First-principles data

When neutral Sc_Ga in rhombohedral SnGaRu2Sc4 (R-3m) (32-atom simulation cell) is calculated with HSE06, the electronic density of states near the Fermi level (within about 0.4 eV) is 0.420 states/eV per atom.

We ran HISS on neutral B_i in rhombohedral Y8GeAs4S3 (R-3m) (32-atom simulation cell) and found that its electronic density of states near the Fermi level (within about 0.4 eV) is 0.188 states/eV per atom.

When GaTi2C MAX phase is calculated with optB88-vdW, the electronic density of states near the Fermi level (within about 0.4 eV) is 0.408 states/eV per atom.

When hexagonal BiTi4N2S (P-6m2) is calculated with HSE06, the electronic density of states near the Fermi level (within about 0.4 eV) is 0.379 states/eV per atom.

We ran rev-vdW-DF2 on A15 Nb3Te and found that its electronic density of states near the Fermi level (within about 0.4 eV) is 0.539 states/eV per atom.

We ran r2SCAN+SOC on neutral Ag_Al (next to 5 Ag, 6 Al and 1 Cu) in monoclinic Al5Cu2Ag3 (Cm) (30-atom simulation cell) and found that its electronic density of states near the Fermi level (within about 0.4 eV) is 0.227 states/eV per atom.

When B20 nickel monosilicide is calculated with LDA, the electronic density of states near the Fermi level (within about 0.4 eV) is 0.356 states/eV per atom.

We ran TASK on neutral S_i in monoclinic NbZrHf2S8 (Pm) (24-atom simulation cell) and found that its electronic density of states near the Fermi level (within about 0.4 eV) is 0.098 states/eV per atom.

We ran GFN1-xTB (tight binding) on trigonal Pt2TiS2Se4 (P-3m1) (remark: doubtful: it relaxed to a cell whose proportions differ from the given one's by over 8%) and found that its electronic density of states near the Fermi level (within about 0.4 eV) is 1.008 states/eV per atom.

When Sr2Ca3Zn2 (P-1) is calculated with MS-PBEl, the electronic density of states near the Fermi level (within about 0.4 eV) is 1.091 states/eV per atom.

We ran PBEsol on B_C in rhombohedral Hf2MgC (R3m) (1-in-7 replacement) and found that its electronic density of states near the Fermi level (within about 0.4 eV) is 0.653 states/eV per atom.

We ran r²SCAN on orthorhombic Ni3Rh3Zr2 (Pmmm) and found that its electronic density of states near the Fermi level (within about 0.4 eV) is 0.644 states/eV per atom, its spin polarization near E_F is -28.26 % and its highest spin magnetic moment among all atomic sites is 0.476 Bohr magnetons.

When rhombohedral ordered Ca2AgIn0.5Ga0.5 (R-3m) is calculated with optPBE-vdW, the electronic density of states near the Fermi level (within about 0.4 eV) is 0.662 states/eV per atom.

We ran r²SCAN on neutral V_Bi in cubic BiAuPdPt (F-43m) (32-atom simulation cell) (remark: doubtful) and found that its electronic density of states near the Fermi level (within about 0.4 eV) is 0.434 states/eV per atom.

We ran r²SCAN on Sn_Ga (next to 3 N) in monoclinic AlGaNAs (Cm) (1-in-9 replacement) and found that its electronic density of states near the Fermi level (within about 0.4 eV) is 0.106 states/eV per atom.

When tetragonal GaIn2Zr (I4/mmm) is calculated with HSEsol, the electronic density of states near the Fermi level (within about 0.4 eV) is 0.253 states/eV per atom.

When tetragonal AgAu3La2Si4 (P-4m2) is calculated with r2SCAN+SOC, the electronic density of states near the Fermi level (within about 0.4 eV) is 0.303 states/eV per atom.

We ran HSE06 on a neutral C interstitial in Ti6GaSn2 (P31m) (27-atom cell) and found that its electronic density of states near the Fermi level (within about 0.4 eV) is 0.555 states/eV per atom.

We ran HSE06 on Ga_Zn (site 1 of 3) in orthorhombic Zn3Sr4Si (Pmm2) (1-in-12 replacement) and found that its electronic density of states near the Fermi level (within about 0.4 eV) is 0.565 states/eV per atom.

When Ge_Al (next to 8 Al and 4 V) in orthorhombic Al2V (Fddd) (1-in-32 replacement) is calculated with r²SCAN, the electronic density of states near the Fermi level (within about 0.4 eV) is 0.582 states/eV per atom.

When neutral Hf_V in rhombohedral RhV3Hf2 (R-3m) (24-atom simulation cell) is calculated with r²SCAN, the electronic density of states near the Fermi level (within about 0.4 eV) is 0.838 states/eV per atom.

We ran PBEsol on Cu_Pt (site 1 of 2) in rhombohedral AuPdPt2Ba6 (R3) (1-in-6 replacement) and found that its electronic density of states near the Fermi level (within about 0.4 eV) is 0.602 states/eV per atom.

When a neutral W vacancy (site 4 of 4) in V5W11 (P4/mmm) (32-atom cell) is calculated with LDA, the electronic density of states near the Fermi level (within about 0.4 eV) is 0.684 states/eV per atom.

When Sc_Ti in monoclinic Pt7Ti (C2/m) (1-in-4 replacement) is calculated with PBEsol, the electronic density of states near the Fermi level (within about 0.4 eV) is 0.823 states/eV per atom.

When CaLaNi4In2 (Pmm2) is calculated with r2SCAN+rVV10, the electronic density of states near the Fermi level (within about 0.4 eV) is 0.701 states/eV per atom.

When trigonal Si11C (P3m1) is calculated with GFN1-xTB (tight binding), the electronic density of states near the Fermi level (within about 0.4 eV) is 0.119 states/eV per atom.

When Lu substituting for La in La2Fe2Al2C (C2/m) (1 in 8) is calculated with AM05, the electronic density of states near the Fermi level (within about 0.4 eV) is 0.765 states/eV per atom.

We ran SCAN on Pb substituting for Mg (6-fold site) in SrMg5 (P6/mmm) (6.67% Pb) and found that its electronic density of states near the Fermi level (within about 0.4 eV) is 0.480 states/eV per atom.

When monoclinic GaLa4Sb (C2/c) is calculated with PBEsol, the electronic density of states near the Fermi level (within about 0.4 eV) is 1.081 states/eV per atom.

When rhombohedral ZrLa6O12 (R-3) is calculated with PBEsol, the electronic density of states near the Fermi level (within about 0.4 eV) is 1.018 states/eV per atom.

When neutral V_As in orthorhombic Sc5Si2As (Fmmm) (32-atom simulation cell) is calculated with r²SCAN, the electronic density of states near the Fermi level (within about 0.4 eV) is 1.016 states/eV per atom.

We ran r²SCAN on Bi_Nb in cubic NbTi3N4 (Pm-3m) (1-in-4 replacement) and found that its electronic density of states near the Fermi level (within about 0.4 eV) is 0.406 states/eV per atom.